Simulation summary

formula & symmetry & case & functional & remark & result \\
\hline
amorphous indium zinc oxide with an atomic In:Zn ratio of 2:1 & - & In atom (bonded to 6 O; 3.32 Å from the defect) at interstitial H (charge -1; as H on metal; nearest metals Zn at 1.6 Å, Zn at 1.8 Å, Zn at 2.9 Å, In at 2.9 Å and In at 3.1 Å) & HSE06 on r2SCAN geometries & such values missed their lab check, which had only other elements; a learned potential made the glass; usually not the lowest form at this charge & quadrupole coupling C_Q of ¹¹⁵In -197 MHz \\
hafnium & P63/mmc & Cl–vacancy complex, exposed to Cl2 gas at 1 bar, equilibrium vacancy population, compound formation suppressed & PBEsol on rescaled r2SCAN geometries & not checked against measurements & log10 of the solubility in Cl atoms per host atom (100 °C) -11.7; log10 of the solubility in Cl atoms per host atom (400 °C) -8.1; log10 of the solubility in Cl atoms per host atom (800 °C) -6.4 \\
beta-silicon carbide & - & H interstitial next to a C antisite on the Si site, 3C polytype, charge 0, C3v symmetry & HSE06 at r2SCAN's lattice & - & bond length H-C (the shortest at the defect) 1.093 Å; mean distance from C to 3 C neighbours (for the defect's C) 1.574 Å \\
monoclinic HfO2 & P21/c & Lu on Hf's site next to a vacancy of O, on the O site with 3 Hf neighbours at a mean 2.08 Å, net spin 0 μB at charge -1 and 1 μB at charge -2 & HSE06 & the pair isn't bound at some charges & mass-weighted displacement ΔQ between the charge states (-1/-2) 2.05 amu^½ Å; largest displacement of an atom between the charge states (-1/-2) 0.12 Å \\
Ni on Si's site near the interface of pseudomorphic Si0.75Ge0.25 on Si(001) & - & 1.9 Å into Si from interface 1, 4-fold Si-coordinated site & r2SCAN & one site in one model & transition level above valence band of Si0.75Ge0.25 (0/-1) 0.26 eV \\
rhodium silicide & Pnma & vacancy-mediated Nb diffusion, replacing rhodium, paired with a rhodium vacancy, b the shortest and c the longest axis & PBEsol on r2SCAN geometries & not checked against measurements; may not be converged with the cell's size & solute-vacancy binding energy (positive if they attract) 0.35 eV \\
alpha-aluminum oxide & - & Zn substitutional on Al next to a C substitutional on Al, charge +1, spin 1/2, about C1 symmetry, nucleus: C with 3 O at 1.28 to 1.30 Å, part of the defect, 2.83 Å from the atom with the most spin & HSE06 & - & principal ¹³C hyperfine value (smallest in size) -0.83 MHz; principal ¹³C hyperfine value (middle in size) -0.94 MHz; principal ¹³C hyperfine value (largest in size) 1.48 MHz; core-polarization part of the isotropic ¹³C hyperfine coupling 0.01 MHz \\
HN(CH3)2* → N(CH3)2* + H* on the Al-terminated NiAl(100) surface & - & - & rev-vdW-DF2 & not checked against measurements & reaction energy (each species adsorbed separately) -0.61 eV \\
SiO2 on the polar faces of 4H-SiC & - & Si atom (bonded to 4 C at 1.84 to 1.97 Å; 2.6 Å from the defect's centre; 1.4 Å into the 4H-SiC from the interface at the C face (000-1) of 4H-SiC) at a C dangling bond (backed by three Si) with added NH2 (charge +1; spin moment 1 μB; 0.6 Å into the amorphous SiO2 from the interface at the C face (000-1) of 4H-SiC) in a stack & HSE06 & one small model of the interface & intrinsic-atomic-orbital (IAO) charge of Si (ground state) 1.08 e \\
In-Ga-Zn oxide (amorphous, 1:1:4 metal atomic ratio) & - & Zn atom (neighbours O at 1.88, 1.92 and 2.03 Å; nearest metal Zn at 2.64 Å; 1.77 Å from the defect) at an O vacancy with one H 2.3 Å away (charge 0; as H on metal; the missing O was bonded to 1 In and 3 Zn; the metals nearest to the vacant site are Zn at 1.7 Å, Zn at 1.8 Å, Zn at 1.8 Å, In at 2.3 Å and Ga at 3.6 Å) & r2SCAN & not checked against measurements; a learned potential made the glass; it may ionize in a larger cell; the isotropic part lacks core polarization; this form is never the stable one in HSE06 & isotropic ⁶⁷Zn hyperfine coupling 123 MHz; principal ⁶⁷Zn hyperfine value (smallest in size) 112 MHz; principal ⁶⁷Zn hyperfine value (middle in size) 116 MHz; principal ⁶⁷Zn hyperfine value (largest in size) 142 MHz \\
OCH3-terminated α-cristobalite SiO2(101) (4.9 OCH3/nm²) & - & surface C atom (bonded to 3 H, and to Cl of the adsorbate; 0.5 Å above the adsorbate-free surface's top heavy atom) beside reacted AlCl3 (split into AlCl2 (on O) and CH3Cl (with CH3 from the slab, with no bond to the surface)), at a coverage of 0.61/nm² & HSE06 ΔSCF on r2SCAN+rVV10 geometries & its lab check passed, but had no case like this; other products may be lower & core-level C 1s binding energy (from the vacuum level of the adsorbate-free surface, calibrated to one measured line) 290.47 eV \\
interstitial H near the interface of Si2N2O on Si(001) & - & 0.1 Å into the amorphous Si2N2O from interface 2, bonded to 1 N at charge +1, bonded to 1 Si at charge -1 & r2SCAN & one site in one model; its depth differs with its charge; the same calculation in HSE06 missed its lab check & transition level above valence band of Si (+1/-1) 0.66 eV \\
ordered Mg0.75Cd0.25Te & P-43m & Ta interstitial, atomically ordered alloy & r2SCAN+rVV10 with HSE06 band edges & a lower state may be missing & lowest stable charge -1 e \\
CO* → C* + O* on F-precovered Mo(110) (10.7 F atoms/nm²) & - & surface cell area 1.12 nm² & harmonic transition-state theory on RPBE//rev-vdW-DF2 & the layer has a lower arrangement that the search missed; any barrier to entering the layer is left out & log10 of the reaction probability per collision from the gas (300 °C, if the layer doesn't block it) -8.7 \\
O-site N near the a-Al2O3/a-InGaZnO4 interface & - & at a depth of 1.8 Å in amorphous InGaZnO4 from interface 2, with 2 In and 2 Zn nearest neighbors & HSE06 & one site in one model; a metastable level; this method missed its lab check & transition level above valence band of amorphous InGaZnO4 (+1/0) 1.60 eV; transition level below conduction band of amorphous InGaZnO4 (+1/0) 1.02 eV; transition level above valence band of amorphous Al2O3 (+1/0) 1.49 eV; transition level below conduction band of amorphous Al2O3 (+1/0) 3.95 eV; transition level above valence band of amorphous InGaZnO4 (0/-1) 1.61 eV; transition level below conduction band of amorphous InGaZnO4 (0/-1) 1.02 eV \\
the gas-phase oxidative addition Rh(MeCp) + PH3 → RhH(MeCp)(PH2) & - & - & PW6B95-D3(BJ)//ωB97X-D3(BJ) & the same calculation in ωB97M-V missed its lab check on activation energies & transition-state enthalpy at 298 K (relative to the separated reactants, triplet path, step 2 of 2) -114.7 kJ/mol \\